Calculated properties

compound & case & functional & remark & activation barrier with respect to the separately adsorbed reactants [eV] \\
\hline
surface reaction CHC(ads) + O(ads) → C2(ads) + OH(ads) on Ru(0001) & - & r2SCAN+rVV10//rev-vdW-DF2 & the same calculation in rev-vdW-DF2 missed its lab check & 2.30 \\
reaction PhEt* + O* → cyclo[C(CHCH3)CHCHCHCHCH]* + OH* on Mo(110) & PhEt: ethylbenzene & RPBE//rev-vdW-DF2 & - & 1.50 \\